Calculated properties

| compound | space group | case | method | theoretical electronic band gap [eV] | observed |
|---|---|---|---|---|---|
| B3 ZnO | - | (001) biaxial strain, ε = +1% | GW (G₀W₀@PBE) | 1.76 | unstrained ZnO (zinc blende, F-43m): band gap = 3.27 eV |
| CaCo2Ge2 | I4/mmm | - | DFT-LDA | 0.00 | - |
| CuZnSTe | R3m | - | r2SCAN+D3(BJ) | 0.00 | - |
| trigonal LaYO₃ | P3m1 | P = 6 GPa | GW (G₀W₀@PBE) | 5.89 | - |